DFT results

| Formula | Space group | Functional | C44 [GPa] | Isotropic Poisson ratio (VRH) | Polycrystalline longitudinal elastic wave velocity v_l [km s⁻¹] | Aggregate shear-wave velocity V_S [km s⁻¹] | θ_D from elastic constants [K] |
|---|---|---|---|---|---|---|---|
| Ru4Co3 | No. 166 | SevenNet-l3i5 (machine-learned potential) | 67.52 | 0.341 | 5.927 | 2.913 | 417.3 |